Computed values

Task: estimate the MACE-MPA-0 (machine-learned potential) result for Au₆ScZn (#8).
Answer: shear modulus (Hill average) 18.22 GPa, Young's modulus (Hill average) 51.92 GPa, highest zone-centre vibration of the computed cell 183.3 cm⁻¹, energy relative to the P4/mmm order 1.973 meV/atom, Poisson's ratio (Hill average) 0.425 and longitudinal speed of sound in a polycrystal 3.049 km/s

Q: What does MACE-MPA-0+D3(BJ) (machine-learned potential) give for Ca2HgO2Br2 (C2/m)?
A: The shear modulus (Hill average) is 14.03 GPa, the Young's modulus (Hill average) is 38.45 GPa, the Poisson's ratio (Hill average) is 0.370, the longitudinal speed of sound in a polycrystal is 3.576 km/s, the transverse speed of sound in a polycrystal is 1.623 km/s and the elastic Debye temperature is 197.3 K.

Task: estimate the MACE-MPA-0 (machine-learned potential) result for Nb₂O₇Sc₂ (#227).
Answer: shear modulus (Hill average) 66.64 GPa, Young's modulus (Hill average) 179.2 GPa, elastic constant C11 369.9 GPa, elastic constant C12 103.2 GPa, elastic constant C44 40.22 GPa and Poisson's ratio (Hill average) 0.345

Task: estimate the PET-OMat-S (machine-learned potential) result for BNiRh₂Sc (#123).
Answer: shear modulus (Hill average) 85.67 GPa, Young's modulus (Hill average) 223.1 GPa, elastic constant C11 367.9 GPa, elastic constant C12 114.6 GPa, elastic constant C13 100.7 GPa and elastic constant C33 327.7 GPa

Q: What does PET-OMat-S (machine-learned potential) give for K₄P₂Pd (#166)?
A: The shear modulus (Hill average) is 7.96 GPa, the Young's modulus (Hill average) is 20.68 GPa, the elastic constant C11 is 30.12 GPa, the elastic constant C12 is 12.40 GPa, the elastic constant C13 is 8.45 GPa and the elastic constant C33 is 35.61 GPa.

Task: estimate the MACE-MPA-0 (machine-learned potential) result for N₄Na₂TiW (#82).
Answer: shear modulus (Hill average) 29.55 GPa, Young's modulus (Hill average) 74.69 GPa, elastic constant C11 96.83 GPa, elastic constant C12 26.22 GPa, elastic constant C13 41.14 GPa and elastic constant C33 66.31 GPa

Q: What does EAM (force field) give for Fe2Pd3Ni3 (Pm)?
A: The shear modulus (Hill average) is 41.85 GPa, the Young's modulus (Hill average) is 114.9 GPa, the Poisson's ratio (Hill average) is 0.373, the longitudinal speed of sound in a polycrystal is 4.572 km/s, the transverse speed of sound in a polycrystal is 2.057 km/s and the elastic Debye temperature is 295.8 K.

Task: estimate the MACE-MPA-0 (machine-learned potential) result for CaCoH₆Na (#216).
Answer: shear modulus (Hill average) 35.57 GPa, Young's modulus (Hill average) 89.02 GPa, elastic constant C11 112.0 GPa, elastic constant C12 33.47 GPa, elastic constant C44 33.32 GPa and Poisson's ratio (Hill average) 0.251

Q: What does PET-MAD-S 1.6+D3(BJ) (machine-learned potential) give for AtCN (#160)?
A: The shear modulus (Hill average) is 11.73 GPa, the Young's modulus (Hill average) is 29.86 GPa, the elastic constant C11 is 10.20 GPa, the elastic constant C12 is 2.78 GPa, the elastic constant C13 is 5.31 GPa and the elastic constant C33 is 287.8 GPa.

Q: What does MACE-MPA-0 (machine-learned potential) give for Pd₃PtV₄ (#42)?
A: The shear modulus (Hill average) is 56.23 GPa, the Young's modulus (Hill average) is 151.9 GPa, the Poisson's ratio (Hill average) is 0.351, the longitudinal speed of sound in a polycrystal is 4.840 km/s, the transverse speed of sound in a polycrystal is 2.320 km/s and the elastic Debye temperature is 320.2 K.

Task: estimate the PET-MAD-S 1.6 (machine-learned potential) result for Cd₅HgSSe₅ (#146).
Answer: shear modulus (Hill average) 14.34 GPa, Young's modulus (Hill average) 39.22 GPa, elastic constant C11 69.82 GPa, elastic constant C12 41.28 GPa, elastic constant C13 35.78 GPa and elastic constant C33 78.40 GPa

Q: What does EAM (force field) give for FePd2 (Pnma)?
A: The shear modulus (Hill average) is 57.37 GPa, the Young's modulus (Hill average) is 156.6 GPa, the Poisson's ratio (Hill average) is 0.365, the longitudinal speed of sound in a polycrystal is 4.995 km/s, the transverse speed of sound in a polycrystal is 2.305 km/s and the elastic Debye temperature is 322.5 K.